PBEsol gives In2AlAsSb2 in I-4m2, no. 119 (+1.5% equibiaxial strain in (001)) a volume of 31.1 Å³/atom. r²SCAN gives D022 vanadium trialuminide (shear strain of +2.25% between the [100] and [001] directions) a density of states within about 0.2 eV of the Fermi level of 0.214 states/eV per atom, a mean Fermi velocity of 2.029 10⁵ m/s, an energy relative to the unstrained cell of 2.639 meV/atom and a shear stress of 2.604 GPa. EV93 predicts that Cs2SiP2 in Ibam, no. 72 has a mean electronic relative permittivity of 5.026 and a long-wavelength refractive index (mean over directions) of 2.242. r²SCAN predicts that ZrO (zirconium(II) oxide) in P-62m, no. 189 (at the lattice parameters of TiO) has a resistivity times mean free path, ρλ (along c) of 75.00 10⁻¹⁶ Ω m². PET-OMAD-S (machine-learned potential) gives In3Ga2As4Bi in R3m, no. 160 a bulk modulus of 50 GPa. PBEsol predicts that Hg3SeTe2 in I-4m2, no. 119 (-1.5% [100] uniaxial strain) has an energy relative to the unstrained cell of 0.872 meV/atom and a uniaxial stress, positive in tension of -0.593 GPa. MACE-MPA-0+D3(BJ) (machine-learned potential) predicts that Ba2GeSiN4 in I-4, no. 82 (remark: without LO-TO splitting) has a highest zone-center phonon of 836 cm-1. PBEsol predicts that Pd2Ni2GeSi in P4mm has a formation energy of -0.62 eV/atom. PBEsol predicts that Nb4Ru in Fmmm has a bulk modulus of 204 GPa. MACE-MPA-0 (machine-learned potential) gives Zn8S6TeSe in Pm, no. 6 a lowest optical phonon at the zone centre (negative if imaginary) of 60.15 cm⁻¹. HSE06 gives Nb7Cu in P4/mmm, no. 123 a computed band gap of 0.00 eV. PET-OMAD-S (machine-learned potential) predicts that Ta4Pt in Fmmm, no. 69 has a formation energy of -0.22 eV/atom. PBEsol predicts that Ba4SeS2Te in Pmmm, no. 47 (+1.5% [001] uniaxial strain) has an energy relative to the unstrained cell of 1.175 meV/atom and a uniaxial stress, positive in tension of 0.716 GPa. r²SCAN predicts that MgNb2B6 in P6/mmm, no. 191 has a lattice constant a of 5.329 Å, a lattice constant c of 3.354 Å, a density of 5.534 g/cm³ and a mean distance to the nearest neighbour of 1.994 Å. SevenNet-l3i5 (machine-learned potential) predicts that PtPdAl2 in Fm-3m has a formation energy of -0.94 eV/atom. SevenNet-l3i5+D3(BJ) (machine-learned potential) predicts that YLu2F3Br6 in C2/m has a formation energy of -2.79 eV/atom.